Calculated properties

When O8RbS2V in P-3 is calculated with r²SCAN+U shifted to the HSE06 gap, the refractive index at 589 nm (across c) is 1.67 and the refractive index at 589 nm (along c) is 1.66.